DFT results

Within HSE, triclinic BaCaAs2O7 [#2] is found to have an electronic permittivity of 2.89, a refractive index of 1.70, a birefringence of 0.030, a reflectance below the gap of 0.067 and an electronic polarisability of 15.2 Å³ per formula unit.
orthorhombic NaAlP2S6 [#43] was studied in r²SCAN (remark: signs depend on the cell's orientation), where its ions' part of the Pockels coefficient (r13) equals 0.20 pm/V, its ions' part of the Pockels coefficient (r33) equals -0.27 pm/V, its ions' part of the Pockels coefficient (r23) equals 0.83 pm/V, its ions' part of the Pockels coefficient (r51) equals 0.06 pm/V and its ions' part of the Pockels coefficient (r42) equals 0.10 pm/V.